Computed values

formula, symmetry, method, formation energy from the elements [eV atom⁻¹]
TaNbSb2O10, Amm2, DFT-r2SCAN, -2.08
Sr2ScBiO6, I4/m, MACE-MPA-0 (machine-learned potential), -2.58